Formula	Case	Method	Remark	E_b (positive if bound) relative to an isolated NH2 radical at fixed charge 0 [eV]	ΔE_b (positive if bound) relative to a free NH2 radical for E_F = E_VBM(Si0.75Ge0.25) [eV]	E_b (>0 bound, free NH2 radical reference) at midgap E_F of Si0.75Ge0.25 [eV]	E_bind (> 0 for bound) with respect to free NH2•, E_F at CBM(Si0.75Ge0.25) [eV]
SiO2 on Si0.75Ge0.25(001) strained to Si	Si dangling bond (backed by two Si and one Ge, a centre of the Pb family) with added NH2 near the interface, 0.9 Å into the Si0.75Ge0.25 from interface 1	HISS	one site in one model; the site was built around H, so may be tight; a lower structure may be missing; not checked against measurements	3.80	3.80	3.80	3.52